ScTiPt2 intermetallic (P-1) by DFT (r2SCAN) => cell volume per atom 17 Å³/atom
ZnPdGa2Te5 (zinc palladium gallium telluride) (P3m1) by r²SCAN+rVV10 => cell volume per atom 28 Å³/atom
Ti6MnGe (titanium manganese germanide) (P-4) by DFT (r2SCAN) => cell volume per atom 17 Å³/atom
Ga2Sb2S (R-3m) by rev-vdW-DF2 => cell volume per atom 31 Å³/atom